Computed values

Crystal	System	Method	Remark	Result
aqueous Sn-O scission with the HF/H3O⁺ pair as the etchant (Sn(OH)2F-OSn(OH)3 cluster for SnO2)	3 further explicit waters, etchant at 1 mol/L, its parts already together, a path on which the metal first binds the new group	LC-ωPBE-D3(BJ)/SMD//B3LYP-D4	this method missed its lab check; includes the metal's uptake of water; the metal may hold too few waters; forms with a further bridge, which can be much lower, were left out	reactant-complex free energy at 25 °C, referenced to the free reactants -130.8 kJ mol⁻¹
Si–O bond scission in SiF3-OSiH3, a molecular model of SiO2, via acidic hydrolysis with H3O⁺ in water	6 further explicit waters, etchant at 1 mol/L, associative path	ωB97M-V/SMD//B3LYP-D4	this method missed its lab check; probably too high, as the hydronium must stay beside the bond	reactant-complex free energy at 25 °C, referenced to the free reactants 27.9 kJ mol⁻¹; Gibbs energy of activation Δ‡G for TS1 measured from the isolated reactants (formation of the Si-O bond, 25 °C) 36.5 kJ mol⁻¹; ΔG of the first intermediate (adduct) vs. separated reactants at 25 °C 25.5 kJ mol⁻¹; Gibbs free energy of the second intermediate (adduct) relative to the separated reactants at 25 °C 22.6 kJ mol⁻¹; relative Gibbs energy of the third transition state (hydrogen transfer, 25 °C, separated reactants = 0) 39.1 kJ mol⁻¹; ΔG(separated reactants → adduct IM3) at 25 °C 39.1 kJ mol⁻¹
the aqueous cleavage of the Si-O bond of Si(OH)2F-OH by acid hydrolysis with H3O⁺	3 further explicit waters, etchant at 1 mol/L, associative path	PBE0-D3(BJ)/SMD//B3LYP-D4	this method missed its lab check; probably too high, as the hydronium must stay beside the bond	reactant-complex free energy at 25 °C, referenced to the free reactants 23.3 kJ mol⁻¹; ΔG of the first intermediate (adduct) vs. separated reactants at 25 °C 64.3 kJ mol⁻¹; Gibbs free energy of the second intermediate (adduct) relative to the separated reactants at 25 °C 60.2 kJ mol⁻¹; ΔG(separated reactants → adduct IM3) at 25 °C 63.4 kJ mol⁻¹; ΔG(TS4) vs. separated reactants (Si–O cleavage, 25 °C) 63.9 kJ mol⁻¹; product-complex free energy at 25 °C, referenced to the free reactants 21.0 kJ mol⁻¹
the aqueous cleavage of the Si-O bond of Si(CH3)2-O in the ring Si(CH3)2O(SiH2O)3 (a cluster model of a low-k organosilicate) by HF	3 further explicit waters, etchant at 1 mol/L, associative path	ωB97M-V/C-PCM//B3LYP-D4	this method missed its lab check	reactant-complex free energy at 25 °C, referenced to the free reactants 39.8 kJ mol⁻¹; relative Gibbs energy of the intermediate adduct (25 °C, separated reactants taken as zero) 108.5 kJ mol⁻¹; product-complex free energy at 25 °C, referenced to the free reactants 26.9 kJ mol⁻¹
aqueous cleavage of the Ge-H bond of GeH3-H by HF with H3O⁺	3 further explicit waters, etchant at 1 mol/L, its parts already together, direct path with no adduct	PBE0-D3(BJ)/SMD//B3LYP-D4	this method missed its lab check	reactant-complex free energy at 25 °C, referenced to the free reactants 24.9 kJ mol⁻¹; activation free energy ΔG‡ for Ge–H scission with Ge–F bond formation and 3 H transfers at 25 °C (referenced to infinitely separated reactants) 128.1 kJ mol⁻¹; product-complex free energy at 25 °C, referenced to the free reactants 20.4 kJ mol⁻¹
the aqueous cleavage of the Si-N bond of Si(OH)3-NHBH2 (a cluster model of SiBN) by HF with H3O⁺	3 further explicit waters, etchant at 1 mol/L, its parts already together, associative path	r2SCAN-D4/SMD//B3LYP-D4	this method missed its lab check	reactant-complex free energy at 25 °C, referenced to the free reactants 19.3 kJ mol⁻¹
breaking of the Y-O bond by H3PO4(aq) in yttrium silicate modeled as the cluster Y(OH)2(H2O)-OSi(OH)3	3 further explicit waters, etchant at 1 mol/L, a path on which the metal first binds the new group	LC-ωPBE-D3(BJ)/SMD//B3LYP-D4	this method missed its lab check; includes the metal's uptake of water; the metal may hold too few waters; forms with a further bridge, which can be much lower, were left out	reactant-complex free energy at 25 °C, referenced to the free reactants -118.5 kJ mol⁻¹; Gibbs energy of activation Δ‡G for TS1 measured from the isolated reactants (formation of the Y-O bond, 25 °C) -100.0 kJ mol⁻¹; G(TS2) − ΣG(isolated reactants) for the Y–O bond-forming step at 25 °C -119.1 kJ mol⁻¹; relative free energy of the bond-intact second intermediate bearing a new non-aqua ligand on the metal (25 °C, sum of isolated reactants set to zero) -145.5 kJ mol⁻¹
Ga-N bond breaking by HCl(aq) in GaN modeled as a GaCl2(H2O)-NHGa(OH)2(H2O) cluster	3 further explicit waters, etchant at 1 mol/L, its parts already together, a path on which the metal first binds the new group	ωB97M-V/SMD//B3LYP-D4	this method missed its lab check; includes the metal's uptake of water; the metal may hold too few waters; forms with a further bridge, which can be much lower, were left out	reactant-complex free energy at 25 °C, referenced to the free reactants -21.3 kJ mol⁻¹; Gibbs energy of activation Δ‡G for TS1 measured from the isolated reactants (formation of the Ga-Cl bond, 25 °C) 1.5 kJ mol⁻¹; free energy at 25 °C of the intermediate with the bond unbroken and a new non-aqua ligand on the metal centre, relative to the isolated reactants -35.1 kJ mol⁻¹; free energy of the second transition state (Ga–N bond breaking) relative to the isolated reactants at 25 °C 31.0 kJ mol⁻¹; product-complex free energy at 25 °C, referenced to the free reactants -54.6 kJ mol⁻¹